formula & case & theory & remark & result \\
\hline
reaction SiI* → I* + Si* on Si/Ti-terminated C54-TiSi2(131) (axes a < b < c) & - & harmonic transition-state theory on RPBE//rev-vdW-DF2 & the surface itself rearranges & decadic logarithm of the forward rate coefficient in s⁻¹ at 200 °C 10.6; decadic logarithm of the forward rate coefficient in s⁻¹ at 300 °C 11.1; decadic logarithm of the forward rate coefficient in s⁻¹ at 400 °C 11.3 \\
Mo(NH2)I3* → Mo(NH2)I2* + I* on the Mo/N-terminated β-Mo2N(001) surface & - & harmonic transition-state theory on rev-vdW-DF2 & this method missed its lab check on barriers; the program warned about an electronic state; close to its periodic image, so may depend on the cell's size; further bonds break past the saddle & decadic logarithm of the forward rate coefficient in s⁻¹ at 200 °C 10.3; decadic logarithm of the forward rate coefficient in s⁻¹ at 300 °C 10.8; decadic logarithm of the forward rate coefficient in s⁻¹ at 400 °C 11.1 \\
reaction Ru(cyclo[C(CHCH3)CHCHCHCH])* → Ru* + cyclo[C(CHCH3)CHCHCHCH]* on Al-terminated RuAl(100) precovered with 7.4 Al per nm² & surface cell area 1.07 nm² & harmonic transition-state theory on optB88-vdW//rev-vdW-DF2 & the same calculation in rev-vdW-DF2 missed its lab check on clean surfaces' barriers; a lower path, on which other bonds change too, may exist; only an estimate, as no saddle converged & decadic logarithm of the forward rate coefficient in s⁻¹ at 200 °C -6.7; decadic logarithm of the forward rate coefficient in s⁻¹ at 300 °C -3.2; decadic logarithm of the forward rate coefficient in s⁻¹ at 400 °C -0.8 \\
the reaction CH3N(C)CH2CH2NCH* → CH3N(C)CH2CH2N* + CH* on Al/Ni-terminated NiAl(110) & - & harmonic transition-state theory on r2SCAN+rVV10//rev-vdW-DF2 & the same calculation in rev-vdW-DF2 missed its lab check on barriers & decadic logarithm of the forward rate coefficient in s⁻¹ at 200 °C 2.9; decadic logarithm of the forward rate coefficient in s⁻¹ at 300 °C 4.7; decadic logarithm of the forward rate coefficient in s⁻¹ at 400 °C 6.0; log₁₀(k_−1/s⁻¹), reverse step, per site with θ = 1 for each reacting adsorbate, T = 300 °C 1.8 \\
SiHN(C(CH3)(NCH3))(CH3)* → SiN(C(CH3)(NCH3))(CH3)* + H* on the Rh(111) surface & - & harmonic transition-state theory on r2SCAN+rVV10//rev-vdW-DF2 & the same calculation in rev-vdW-DF2 missed its lab check on barriers; no saddle, as the path falls straight to the products; the slab's lower magnetic state isn't used & decadic logarithm of the forward rate coefficient in s⁻¹ at 200 °C 12.8; decadic logarithm of the forward rate coefficient in s⁻¹ at 300 °C 12.8; decadic logarithm of the forward rate coefficient in s⁻¹ at 400 °C 12.8; log₁₀(k_−1/s⁻¹), reverse step, per site with θ = 1 for each reacting adsorbate, T = 300 °C 10.0 \\
O2* → 2 O* on Al/Rh-terminated RhAl(110) & - & harmonic transition-state theory on r2SCAN+rVV10//rev-vdW-DF2 & the same calculation in rev-vdW-DF2 missed its lab check on barriers; it probably has a faster way to split & decadic logarithm of the forward rate coefficient in s⁻¹ at 200 °C 12.5; decadic logarithm of the forward rate coefficient in s⁻¹ at 300 °C 12.6; decadic logarithm of the forward rate coefficient in s⁻¹ at 400 °C 12.7; log₁₀(k_−1/s⁻¹), reverse step, per site with θ = 1 for each reacting adsorbate, T = 300 °C -29.3; log10 of the reaction probability per incident gas molecule at 300 °C 0.0 \\
elementary step SiH2N(C(CH3)(NCH3))(CH3)* → SiHN(C(CH3)(NCH3))(CH3)* + H* on CsCl-structured RuSi(110) with mixed Ru/Si termination & - & harmonic transition-state theory on rev-vdW-DF2 & this method missed its lab check on barriers & decadic logarithm of the forward rate coefficient in s⁻¹ at 200 °C 9.3; decadic logarithm of the forward rate coefficient in s⁻¹ at 300 °C 10.1; decadic logarithm of the forward rate coefficient in s⁻¹ at 400 °C 10.6; log₁₀(k_−1/s⁻¹), reverse step, per site with θ = 1 for each reacting adsorbate, T = 300 °C 11.0 \\
reaction Mo(Cp)* + H* → Mo* + CpH* on Si-terminated Mo3Si(110) & - & harmonic transition-state theory on r2SCAN+rVV10//rev-vdW-DF2 & the same calculation in rev-vdW-DF2 missed its lab check on barriers; a lower minimum lies just before the saddle; only an estimate, as no saddle converged & log10(kf/s⁻¹) at 200 °C, per site at unit coverages -18.3; log10(kf/s⁻¹) at 300 °C, per site at unit coverages -12.7; log10(kf/s⁻¹) at 400 °C, per site at unit coverages -8.7 \\
elementary step NH3* + * → NH2* + H* on TaSi2(10-12) with Si termination & - & harmonic transition-state theory on rev-vdW-DF2 & this method missed its lab check on barriers & decadic logarithm of the forward rate coefficient in s⁻¹ at 200 °C 3.8; decadic logarithm of the forward rate coefficient in s⁻¹ at 300 °C 5.4; decadic logarithm of the forward rate coefficient in s⁻¹ at 400 °C 6.5; log₁₀(k_−1/s⁻¹), reverse step, per site with θ = 1 for each reacting adsorbate, T = 300 °C -1.3; log10 of the reaction probability per incident gas molecule at 300 °C -3.7 \\
the reaction SiHI* → SiI* + H* on Ni-terminated δ-Ni2Si(100) (axes b < a < c) & - & harmonic transition-state theory on RPBE//rev-vdW-DF2 & - & decadic logarithm of the forward rate coefficient in s⁻¹ at 200 °C 10.9; decadic logarithm of the forward rate coefficient in s⁻¹ at 300 °C 11.3; decadic logarithm of the forward rate coefficient in s⁻¹ at 400 °C 11.6 \\
the reaction AlH(CH3)I* → Al(CH3)I* + H* on Al/Sc-terminated Al3Sc(111) & - & harmonic transition-state theory on r2SCAN+rVV10//rev-vdW-DF2 & the same calculation in rev-vdW-DF2 missed its lab check on barriers & decadic logarithm of the forward rate coefficient in s⁻¹ at 200 °C 13.0; decadic logarithm of the forward rate coefficient in s⁻¹ at 300 °C 13.1; decadic logarithm of the forward rate coefficient in s⁻¹ at 400 °C 13.1; log₁₀(k_−1/s⁻¹), reverse step, per site with θ = 1 for each reacting adsorbate, T = 300 °C 9.8; log10 of the reaction probability per incident gas molecule at 300 °C 0.0 \\
reaction Mo((CH3)3CN)(N(CH3)2)* → Mo((CH3)3CN)* + N(CH3)2* on Mo(110) & - & harmonic transition-state theory on optB88-vdW//rev-vdW-DF2 & the same calculation in rev-vdW-DF2 missed its lab check on barriers & decadic logarithm of the forward rate coefficient in s⁻¹ at 200 °C 6.0; decadic logarithm of the forward rate coefficient in s⁻¹ at 300 °C 7.2; decadic logarithm of the forward rate coefficient in s⁻¹ at 400 °C 8.1 \\
the reaction CHCHCH* → C2H2* + CH* on N/Ti-terminated TiN(100) & - & harmonic transition-state theory on optB88-vdW//rev-vdW-DF2 & the same calculation in rev-vdW-DF2 missed its lab check on barriers & decadic logarithm of the forward rate coefficient in s⁻¹ at 200 °C -8.7; decadic logarithm of the forward rate coefficient in s⁻¹ at 300 °C -5.1; decadic logarithm of the forward rate coefficient in s⁻¹ at 400 °C -2.6; log₁₀(k_−1/s⁻¹), reverse step, per site with θ = 1 for each reacting adsorbate, T = 300 °C 9.6 \\
bond scission of adsorbed CH3O that gives HCHO* and H* on tungsten (110) & - & harmonic transition-state theory on RPBE//rev-vdW-DF2 & - & decadic logarithm of the forward rate coefficient in s⁻¹ at 200 °C 4.5; decadic logarithm of the forward rate coefficient in s⁻¹ at 300 °C 5.9; decadic logarithm of the forward rate coefficient in s⁻¹ at 400 °C 6.9; log₁₀(k_−1/s⁻¹), reverse step, per site with θ = 1 for each reacting adsorbate, T = 300 °C 2.4 \\
dissociation of adsorbed SiH2I into adsorbed SiH2 and I on the Ni/Si-terminated NiSi(111) surface & - & harmonic transition-state theory on optB88-vdW//rev-vdW-DF2 & the same calculation in rev-vdW-DF2 missed its lab check on barriers & decadic logarithm of the forward rate coefficient in s⁻¹ at 200 °C 10.0; decadic logarithm of the forward rate coefficient in s⁻¹ at 300 °C 10.4; decadic logarithm of the forward rate coefficient in s⁻¹ at 400 °C 10.8; log₁₀(k_−1/s⁻¹), reverse step, per site with θ = 1 for each reacting adsorbate, T = 300 °C 6.1 \\
Pt(CH2CHCH2)* ⟶ Pt(CH2CHCH)* + H* at the Si-terminated (011) facet of PtSi (lattice constants b < a < c) & - & harmonic transition-state theory on rev-vdW-DF2 & this method missed its lab check on barriers; the barrier may be too low, as DFT didn't follow the whole path & decadic logarithm of the forward rate coefficient in s⁻¹ at 200 °C 3.0; decadic logarithm of the forward rate coefficient in s⁻¹ at 300 °C 4.7; decadic logarithm of the forward rate coefficient in s⁻¹ at 400 °C 6.0; log₁₀(k_−1/s⁻¹), reverse step, per site with θ = 1 for each reacting adsorbate, T = 300 °C 3.8 \\